DFT results

the Σ9 (552)/(-1-12)[1-10] asymmetric tilt grain boundary in bcc Fe
functional: GGA-PBEsol
remark: the same calculation in r2SCAN missed its lab check; the boundary has opposed moments
grain-boundary energy, γ$_{GB}$: 2.069 J/m²